When the hydrogen-germanium pair (H_i–Ge_Si) in beta-Si3N4 (space group P63/m, no. 176) (total magnetic moment 1 μB for q = -2 and 0 μB for q = -3, metastable configuration at q = -2) is calculated with DD-r2SCAN (remark: it has rearranged away from the named sites; one charge is never the lowest (negative U); the pair isn't bound at some charges; such values missed their lab check), the energy released on relaxing charge state -2 from the equilibrium geometry of charge state -3 to its own is 1.48 eV, the Huang–Rhys factor for lattice relaxation after the charge-state change -3 → -2, evaluated in charge state -2 is 40, the effective harmonic phonon energy of the q = -2 potential energy curve in the -2/-3 configuration coordinate diagram is 33 meV, the energy released on relaxing charge state -3 from the equilibrium geometry of charge state -2 to its own is 1.61 eV, the Huang–Rhys factor for lattice relaxation after the charge-state change -2 → -3, evaluated in charge state -3 is 47 and the effective harmonic phonon energy of the q = -3 potential energy curve in the -2/-3 configuration coordinate diagram is 31 meV.

When carbon substituting for aluminum in corundum (Al2O3) (total spin moment of 2 μB in the +3 charge state and 1 μB in the +2 charge state) is calculated with HSE06 (remark: from an extrapolated curve; such values missed their lab check), the energy released on relaxing charge state +3 from the equilibrium geometry of charge state +2 to its own is 1.17 eV and the Huang–Rhys factor for lattice relaxation after the charge-state change +2 → +3, evaluated in charge state +3 is 18.

We ran HSE06 on rhenium substituting for gallium in zinc blende GaP (space group F-43m, no. 216) (total spin moment of 1 μB in the +1 charge state and 0 μB in the 0 charge state) (remark: such values missed their lab check) and found that its energy released on relaxing charge state +1 from the equilibrium geometry of charge state 0 to its own is 0.09 eV, its Huang–Rhys factor for lattice relaxation after the charge-state change 0 → +1, evaluated in charge state +1 is 3.3, its effective harmonic phonon energy of the q = +1 potential energy curve in the +1/0 configuration coordinate diagram is 24 meV, its energy released on relaxing charge state 0 from the equilibrium geometry of charge state +1 to its own is 0.09 eV, its Huang–Rhys factor for lattice relaxation after the charge-state change +1 → 0, evaluated in charge state 0 is 3.3 and its effective harmonic phonon energy of the q = 0 potential energy curve in the +1/0 configuration coordinate diagram is 25 meV.

We ran HISS on the vacancy-aluminum pair (V_O–Al_Ga) in monoclinic Ga2O3 (with the Ga site 6-coordinated by O (⟨d⟩ = 2.00 Å) and the O site 4-coordinated by Ga (⟨d⟩ = 2.01 Å), net spin moment 0 μ_B at q = +2, 1 μ_B at q = +1, q = +1 metastable) (remark: one charge is never the lowest (negative U); it has rearranged away from the named sites; the pair isn't bound at some charges; from an extrapolated curve; such values missed their lab check) and found that its energy released on relaxing charge state +1 from the equilibrium geometry of charge state +2 to its own is 1.00 eV and its Huang–Rhys factor for lattice relaxation after the charge-state change +2 → +1, evaluated in charge state +1 is 31.

We ran HISS on the vacancy-hafnium pair (V_Ga–Hf_In) in InGaZnO4 (space group P2/m, no. 10) (ordered cation arrangement, In site with 6 O at 2.19 Å on average, magnetization 0 μB in charge state +2, 1 μB in charge state +1, metastable geometry in both charge states +2 and +1) (remark: the same atoms are lower as another defect; the spin is unsure; may be a broken-symmetry spin state; an unsure charge correction; such values missed their lab check) and found that its energy released on relaxing charge state +2 from the equilibrium geometry of charge state +1 to its own is 1.20 eV, its Huang–Rhys factor for lattice relaxation after the charge-state change +1 → +2, evaluated in charge state +2 is 44, its effective harmonic phonon energy of the q = +2 potential energy curve in the +2/+1 configuration coordinate diagram is 23 meV, its energy released on relaxing charge state +1 from the equilibrium geometry of charge state +2 to its own is 1.47 eV, its Huang–Rhys factor for lattice relaxation after the charge-state change +2 → +1, evaluated in charge state +1 is 44 and its effective harmonic phonon energy of the q = +1 potential energy curve in the +2/+1 configuration coordinate diagram is 30 meV.

When lanthanum substituting for calcium in cubic CaF2 (total spin moment of 0 μB in the +1 charge state and 1 μB in the 0 charge state) is calculated with r2SCAN (remark: such values missed their lab check), the energy released on relaxing charge state +1 from the equilibrium geometry of charge state 0 to its own is 1.60 eV, the Huang–Rhys factor for lattice relaxation after the charge-state change 0 → +1, evaluated in charge state +1 is 39, the effective harmonic phonon energy of the q = +1 potential energy curve in the +1/0 configuration coordinate diagram is 35 meV, the effective harmonic phonon energy of the q = 0 potential energy curve in the +1/0 configuration coordinate diagram is 35 meV and the emission FWHM at 0 K for hole capture in charge state 0 is 0.62 eV.

We ran HSE06 on Au on In's site in bixbyite In2O3 (space group Ia-3) (on the In site with 6 O neighbours at a mean 2.19 Å, net spin 1 μB at charge +1 and 0 μB at charge 0, in a metastable form at charge +1) (remark: one charge is never the lowest (negative U); such values missed their lab check) and found that its energy released on relaxing charge state +1 from the equilibrium geometry of charge state 0 to its own is 0.86 eV, its Huang–Rhys factor for lattice relaxation after the charge-state change 0 → +1, evaluated in charge state +1 is 25, its effective harmonic phonon energy of the q = +1 potential energy curve in the +1/0 configuration coordinate diagram is 29 meV, its energy released on relaxing charge state 0 from the equilibrium geometry of charge state +1 to its own is 1.05 eV, its Huang–Rhys factor for lattice relaxation after the charge-state change +1 → 0, evaluated in charge state 0 is 33 and its effective harmonic phonon energy of the q = 0 potential energy curve in the +1/0 configuration coordinate diagram is 28 meV.

When the vacancy-tungsten pair (V_O–W_Hf) in m-HfO2 (O site of CN 3 (mean O–Hf 2.08 Å), net spin 2 μB at charge +2, 1 μB at charge +1, metastable at charges +2 and +1) is calculated with HSE06 (remark: such values missed their lab check), the energy released on relaxing charge state +2 from the equilibrium geometry of charge state +1 to its own is 1.01 eV, the Huang–Rhys factor for lattice relaxation after the charge-state change +1 → +2, evaluated in charge state +2 is 40, the effective harmonic phonon energy of the q = +2 potential energy curve in the +2/+1 configuration coordinate diagram is 20 meV, the energy released on relaxing charge state +1 from the equilibrium geometry of charge state +2 to its own is 0.98 eV, the Huang–Rhys factor for lattice relaxation after the charge-state change +2 → +1, evaluated in charge state +1 is 37 and the effective harmonic phonon energy of the q = +1 potential energy curve in the +2/+1 configuration coordinate diagram is 21 meV.

When Mg on Si's site next to a vacancy of O in α-quartz SiO2 (space group P3221) (net spin 0 μB at charge +2 and 1 μB at charge +1, in a metastable form at charge +1) is calculated with r2SCAN (remark: it has rearranged away from the named sites; an unsure charge correction; from an extrapolated curve; such values missed their lab check), the energy released on relaxing charge state +2 from the equilibrium geometry of charge state +1 to its own is 2.35 eV.

We ran HSE06 on the hydrogen-nitrogen pair (H_i–N_C) in C (space group Fd-3m, no. 227) (total spin moment of 1 μB in the +1 charge state and 0 μB in the 0 charge state) (remark: such values missed their lab check) and found that its energy released on relaxing charge state +1 from the equilibrium geometry of charge state 0 to its own is 0.49 eV, its Huang–Rhys factor for lattice relaxation after the charge-state change 0 → +1, evaluated in charge state +1 is 3.8, its effective harmonic phonon energy of the q = +1 potential energy curve in the +1/0 configuration coordinate diagram is 129 meV, its energy released on relaxing charge state 0 from the equilibrium geometry of charge state +1 to its own is 0.69 eV, its Huang–Rhys factor for lattice relaxation after the charge-state change +1 → 0, evaluated in charge state 0 is 5.0 and its effective harmonic phonon energy of the q = 0 potential energy curve in the +1/0 configuration coordinate diagram is 139 meV.

We ran DD-r2SCAN on the selenium-sulfur pair (Se_Si–S_Si) in diamond cubic Si (total spin moment of 0 μB in the +2 charge state and 1 μB in the +1 charge state) (remark: such values missed their lab check) and found that its energy released on relaxing charge state +2 from the equilibrium geometry of charge state +1 to its own is 0.02 eV, its Huang–Rhys factor for lattice relaxation after the charge-state change +1 → +2, evaluated in charge state +2 is 1.0, its effective harmonic phonon energy of the q = +2 potential energy curve in the +2/+1 configuration coordinate diagram is 24 meV, its energy released on relaxing charge state +1 from the equilibrium geometry of charge state +2 to its own is 0.02 eV, its Huang–Rhys factor for lattice relaxation after the charge-state change +2 → +1, evaluated in charge state +1 is 0.99 and its effective harmonic phonon energy of the q = +1 potential energy curve in the +2/+1 configuration coordinate diagram is 24 meV.

When tin substituting for aluminum in rhombohedral perovskite LaAlO3 (total spin moment of 1 μB in the 0 charge state and 0 μB in the -1 charge state) is calculated with HISS (remark: one charge is never the lowest (negative U); from an extrapolated curve; such values missed their lab check), the energy released on relaxing charge state -1 from the equilibrium geometry of charge state 0 to its own is 1.49 eV and the Huang–Rhys factor for lattice relaxation after the charge-state change 0 → -1, evaluated in charge state -1 is 37.